Computed values

Q: What does r²SCAN give for CaNb2O6 in Pbcn, orthorhombic?
A: The computed VBM–CBM gap is 4.2 eV.

Task: estimate the r2SCAN+rVV10 result for Li2SiN2 in I-42d, tetragonal.
Answer: computed VBM–CBM gap 4.4 eV